DFT results

With HSE06 ΔSCF on r2SCAN geometries, we obtain for an O atom (neighbours Ga at 1.78 Å (which has 4 O), Zn at 1.91 Å (4 O), Zn at 2.03 Å (3 O); 2.67 Å from the defect) at an O vacancy holding one H (charge -1; as H on metal; the missing O was bonded to 1 In, 1 Ga and 2 Zn; nearest metals Zn at 1.8 Å, In at 2.0 Å, Ga at 2.2 Å, Zn at 2.3 Å and In at 3.4 Å) in InGaZnO$_{4}$ quenched into the amorphous state at 270 K ps⁻¹ (remark: not checked against measurements; a learned potential made the glass; it may ionize in a larger cell; metals trap two of the electrons, and in HSE06 such forms are almost never as stable as charge +1; includes a lasting rearrangement of the glass; without the cell's charged background, about 0.2 eV higher per unit of positive charge) an oxygen 1s core-level binding energy minus its mean value in the film without defects of -0.27 eV.